DFT results

ordered InAs₀.₇₅Sb₀.₂₅(11-20) surface (P3m1), d_slab = 4.4 Å; GGA-PBE; ionization energy 5.20 eV
C₆PbSi₅ (P3m1), point defect Si_{C}[0] (site 2 of 6), calculated in a cell of 36 atoms; revPBE; calculated energy gap between occupied and unoccupied states 0.134 eV
SrPd2P2 (I4/mmm), (100) surface, 4.2 Å film; LDA (remark: doubtful: it includes the strain energy of another functional's geometry); surface energy γ 1.00 J/m^2
Mo₂ReS₈W (Pmm2); LDA (VWN); density of states within about 0.4 eV of the Fermi energy 0.242 states/eV per atom
Si3H, sheet, with Br for the outermost H; r²SCAN; ionization energy 5.52 eV
N₅Nb₂Ti₃ (I4/mmm); GGA-PBE; density of states within about 0.2 eV of the Fermi energy 0.389 states/eV per atom
orthorhombic platinum silicide(001) surface (Pnma), d_slab = 11.8 Å; optB86b-vdW; WF 4.88 eV [expt.: PtSi (Pnma): work function = 5.4 eV (300 K)]
CdMgTe₃Zn (P3m1); GGA-PBE; hole eff. mass (directional harmonic avg.) 0.233 m_0; VRH shear modulus G 14.83 GPa; polycrystalline Young's modulus (Hill) 39.18 GPa; C11 59.27 GPa; C12 26.21 GPa
TiTaAl2 (Pmmm); GGA-PBEsol; density of states within about 0.4 eV of the Fermi energy 0.645 states/eV per atom
Zn2SSe (R3m), (11-20) surface, 5.8 Å film; LDA; ionization energy 5.83 eV
Al₃Ga₃N₄P₂ (Cm), point defect Sb_{P} (next to 3 Al and 1 Ga), substituted fraction x = 1/6; HSE06@PBE; calculated largest spacing between adjacent energy levels near the Fermi level 2.564 eV; calculated energy gap between occupied and unoccupied states 2.564 eV
Hf2Pd (I4/mmm), (100) surface, 4.9 Å film; r2SCAN+D3(BJ); density of states within about 0.2 eV of the Fermi energy 0.802 states/eV per atom